First-principles data

Calculations on interstitial O in non-crystalline In-Zn oxide of metal ratio In:Zn = 1:3 (at a site where it rests at charge 0 as a peroxide ion, with O bonded to Zn at 1.99 Å, In at 2.20 Å, In at 2.52 Å, and O bonded to Zn at 1.95 Å, In at 2.14 Å) with HSE06 (remark: a learned potential made the glass; not checked against measurements, and a related check on crystals missed; a single hole may be bound too weakly; one site in one model) yield a correlation energy U of -0.52 eV.

Calculations on 4H-SiC:Al (P63mc, 0.781% of Si sites, [Al] = 3.8×10²⁰ cm⁻³) (periodic array of neutral dopants, site beside 4 C (hexagonal), at the undoped r2SCAN lattice, a competing form, moved to the site beside 4 C (quasi-cubic), site symmetry 3m) with r2SCAN (remark: not checked against measurements) yield an E_rel vs. the preferred configuration of 3m site symmetry of 0.00 eV, an average Al nearest-neighbor distance of 1.976 angstrom, a minimum nearest-neighbor bond length d_min of Al of 1.974 angstrom, a maximum nearest-neighbour distance of Al of 1.976 angstrom and a displacement Δr of Al relative to the host lattice site of 0.00 angstrom.

Calculations on a C atom (in C4H13MoN2; bonded to 3 H and N; 1.8 Å above the adsorbate-free surface's top heavy atom; one of 2 alike) of the adsorbed product of the step O-Mo(NMe2)3* → O-MoH(NMe2)2* + MeN=CH2 (earlier: Mo(NMe2)4 binds at O-H and loses NMe2 as HNMe2) on α-cristobalite SiO2(101) with 4.9 single silanols per nm² (coverage 0.61 per nm²) with r2SCAN ΔSCF on r2SCAN+rVV10 geometries (remark: its lab check passed, but had no case like this; not fully relaxed in its magnetic state; the product may have lower forms) yield a C 1s BE (vs. E_vac of the adsorbate-free surface, one-point calibration to experiment) of 290.80 eV.

With transition-state theory on ωB97M-V//r2SCAN+rVV10, we obtain for MoO2Cl2 adsorbed on a full inhibitor layer of butylphosphonic acid (bound by BuPO3H2 + OH* → PC4H10O3* + H2O; 5.4 per nm²) on amorphous Al₂O₃ surface bearing 7.2 OH groups per nm² (1.11 nm² of surface per supercell) (remark: not checked against measurements; one patch of a glass that a learned potential made; the reference layer relaxed to a lower form; the slab has a lower form; with estimated vibrations) a log10 of the rate constant for non-dissociative desorption in s⁻¹ at 250 °C of 12.8.

With r2SCAN-D4/SMD//B3LYP-D4 with no outer waters, we obtain for the formation of [WO₂(C₂H₄O₂)₂(OH)₂] and H₂O from [WO₂(C₂H₄O₂)(OH)₂(H₂O)] and C₂H₄O₂ in aqueous solution (ligand, in any protonation state: acetate) (remark: not checked against measurements, and ωB97M-V/SMD's mean absolute error on binding constants is 8.1 log units) a common logarithm of the reaction equilibrium constant at 25 °C of -2.2.

With r2SCAN, we obtain for an O atom (bonded to 2 Ga and 2 Zn; 3.36 Å from the defect) at interstitial H (charge -1; as H on metal; nearest metals In at 1.9 Å, In at 2.0 Å, Zn at 2.8 Å, In at 2.9 Å and Ga at 3.2 Å) in amorphous indium gallium zinc oxide with an atomic ratio of In:Ga:Zn = 1:4:1 (remark: such values missed their lab check; a learned potential made the glass; usually not the lowest form at this charge) a ¹⁷O quadrupole coupling constant (C_Q) of -2.18 MHz and a ηQ of 0.39.

Calculations on W₃NiB₃ (No. 63) (relaxed using the r2SCAN functional, a the shortest axis and c the longest) with LAK + Boltzmann transport with a constant mean free path (remark: the same calculation in r2SCAN missed its lab check) yield a Hall carrier concentration nH at 295 K (from the magnitude of the mean RH) of 2.46 ×10²² cm⁻³ and a Hall mobility at 295 K normalized to a 1 nm mean free path of 1.73 cm²/Vs.

Calculations on β-MoGe2 (I4/mmm) with PBEsol yield a unit-cell edge length a of 3.297 angstrom and a lattice constant c of 8.190 angstrom. Experiment gives it a = 3.313, c = 8.195 Å (β, X-ray diffraction).

With LAK on r2SCAN geometries, we obtain for a Ga atom (bonded to 4 O at 1.82 to 1.86 Å) in amorphous indium gallium zinc oxide with an atomic ratio of In:Ga:Zn = 1:3:6 (quenched structure 2, no defects) (remark: such values missed their lab check; a learned potential made the glass) a ⁷¹Ga NMR quadrupolar coupling parameter C_Q of 11.6 MHz.

With LC-ωPBE-D3(BJ)/SMD//B3LYP-D4, we obtain for the aqueous cleavage of the Si-H bond of SiH(SiH3)2-H (a cluster model of silicon) by H3PO4 (3 further explicit waters, etchant at 1 mol/L, direct path with no adduct) (remark: this method missed its lab check) a reactant-complex free energy at 25 °C, referenced to the free reactants of 29.8 kJ/mol, an activation free energy ΔG‡ for Si–H scission with Si–O bond formation and 2 H transfers at 25 °C (referenced to infinitely separated reactants) of 110.5 kJ/mol and a relative Gibbs energy of the post-reaction complex (25 °C, separated reactants as zero) of -22.0 kJ/mol.

With r2SCAN, we obtain for Ni-Si divacancy in Ni2Si (Pnma) (remark: this method missed its lab check on diffusion in compounds; a lower path may exist) an activation energy for migration along [100] of 1.06 eV, an activation energy for diffusion along a (formation + migration), stoichiometric crystal at 300 °C of 2.83 eV, an a-direction migration barrier Em (reference: lowest metastable intermediate on the path) of 0.97 eV, a migration energy along the b axis of 1.05 eV, a total diffusion barrier along the b axis including defect formation, at stoichiometry and 300 °C of 2.82 eV and a b-direction migration barrier Em (reference: lowest metastable intermediate on the path) of 0.93 eV.

With r2SCAN, we obtain for an O atom (bonded to 1 In, 1 Ga and 2 Zn; 2.86 Å from the defect) at an O vacancy (charge 0; the missing O was bonded to 1 In, 1 Ga and 2 Zn; nearest metals Ga at 1.8 Å, Zn at 1.9 Å, Zn at 2.4 Å, In at 2.5 Å and In at 3.4 Å) in amorphous indium gallium zinc oxide with an atomic ratio of In:Ga:Zn = 3:1:2 (remark: not checked against measurements; a learned potential made the glass; with the core hole its sign may differ) an initial-state O 1s binding energy relative to the average for oxygen in the defect-free film of 0.72 eV and a change in the atom's initial-state O 1s binding energy on introducing the defect of 0.11 eV.